First-principles data

Compound, Space group, Theory, Remark, Result, lab value
VWNb₂O₈, #65, r²SCAN, not the ground state, magnetic moment 0.24 Bohr magnetons per atom, -
AgGeSeF, #129, PBEsol, -, volume per atom 17.0 Å³/atom, -
LaSb, P63/mmc, rSCAN, doubtful: it includes the strain energy of another functional's geometry, ΔEf -1.26 eV atom⁻¹, "LaSb (NaCl type, Fm-3m): formation enthalpy = -70.8 kcal/mol"
RuZr₆Si₂, #189, PBEsol, -, ΔEf -0.61 eV atom⁻¹, -